## Si-N bond breaking by H2O (H3PO4-assisted, aqueous, Si3N4 cluster model Si(NHSiH3)2(OH)-NHSiH3), 3 further explicit waters, etchant at 1 mol/L, associative path
PBE0-D3(BJ)/SMD//B3LYP-D4 results
remark: this method missed its lab check; the change with temperature is unreliable; ωB97M-V's Si-N barriers are far below those from measured etch rates
log10 of the Eyring rate constant per bond (s⁻¹) at 80 °C and 1 M etchant: 2.6
log10 of the Eyring rate constant per bond (s⁻¹) at 160 °C and 1 M etchant: 2.3

## aqueous cleavage of the Al-O bond of [Al(OH)3-OSi(OH)3]⁻ (a cluster model of a silicate of Al) by water, 3 further explicit waters, in pure water, hydrolysis
r2SCAN-D4/SMD//B3LYP-D4 results
remark: this method missed its lab check; the change with temperature is unreliable; the metal has fewer neighbors than in many solids, so may react far more easily than its film; the metal may hold too few waters; ωB97M-V's barriers on metals are below measured ones; forms with a further bridge, which can be much lower, were left out
common logarithm of the transition-state theory (TST) rate per bond per second in pure water at 80 °C: 4.5
common logarithm of the transition-state theory (TST) rate per bond per second in pure water at 160 °C: 4.1